First-principles data

Q: What does r2SCAN+rVV10 with HSE06 band edges give for Fm-3m Pd(100) on Immm RbO(011) (remark: this method failed a lab check: a barrier's change between two metals on one substrate)?
A: The E$_{c}$ − E$_{F}$ at the interface is 2.67 eV and the E$_{F}$ − E$_{v}$ at the interface is 0.83 eV.

Q: What does r2SCAN+rVV10 with HSE06 band edges give for a RbTmS$_{2}$ (10-14) (R-3m)/Ba$_{3}$V$_{2}$O$_{8}$ (01-12) (R-3m) stack (remark: 4f levels left out)?
A: The VBO (RbTmS$_{2}$ relative to Ba$_{3}$V$_{2}$O$_{8}$) is 2.97 eV and the CBO (RbTmS$_{2}$ relative to Ba$_{3}$V$_{2}$O$_{8}$) is 0.81 eV.

Q: What does r2SCAN+rVV10 with HSE06 band edges give for a GeO$_{2}$ (100) (P4$_{2}$/mnm)/BaAgP (10-10) (P6$_{3}$/mmc) stack?
A: The VBO (GeO$_{2}$ relative to BaAgP) is -3.69 eV and the CBO (GeO$_{2}$ relative to BaAgP) is -0.68 eV.

Q: What does r2SCAN+rVV10 with HSE06 band edges give for C2/m TaTe2(20-1) on Pmn21 Cu2ZnSiS4(010) (remark: this method failed a lab check: a barrier's change between two metals on one substrate)?
A: The E$_{c}$ − E$_{F}$ at the interface is 1.99 eV and the E$_{F}$ − E$_{v}$ at the interface is 0.71 eV.

Task: estimate the r2SCAN+rVV10 result for Pd (111) on top of rock salt-type TaN (001).
Answer: metal–substrate distance 2.14 Å

Q: What does r2SCAN+rVV10 give for AlAs (110) (F-43m) deposited on La$_{2}$O$_{3}$ (110) (Ia-3)?
A: The work of interfacial separation is 1.88 J/m2, the shortest film–substrate distance is 1.77 Å and the interface dipole barrier is 3.38 eV.

Task: estimate the r²SCAN result for a Ni$_{3}$Ge/CdSe (000-1) stack.
Answer: γ$_{int}$ 0.70 J/m2

Q: What does a dielectric-dependent hybrid with spin–orbit coupling give for the Sr$_{x}$Pb$_{1-x}$SnO$_{3}$ (x = 0.5)–Ba$_{x}$Ca$_{1-x}$SnO$_{3}$ (x = 0.5) heterointerface, (001) orientation, at the in-plane lattice constant of Sr$_{0.5}$Pb$_{0.5}$SnO$_{3}$ (remark: this method failed a lab check: barrier for electrons)?
A: The CBO (Ba$_{0.5}$Ca$_{0.5}$SnO$_{3}$ relative to Sr$_{0.5}$Pb$_{0.5}$SnO$_{3}$) is -0.505 eV.